Calculated properties

| Crystal | Space group | System | Method | Specific surface energy [J/m^2] |
|---|---|---|---|---|
| Cu2HgSnTe2Se2 | C2 | (001) surface, ending in half a plane of Hg over Te | r2SCAN+rVV10 | 0.48 |
| ordered MgSe$_{0.8}$S$_{0.2}$(105) slab | Immm, #71 | top layer Mg$_5$Se$_4$S, then Mg$_5$Se$_4$S | DFT (r2SCAN) | 0.41 |
| PtSnO4 | I41md | (100) surface, ending in O over PtSnO2 | DFT (r2SCAN) | 1.49 |
| BaF$_4$(101) slab | P2$_1$/m, #11 | top layer 0.5 F (out of 2 F), then 1.5 F (out of 2 F) and Ba | DFT (r2SCAN) | 0.36 |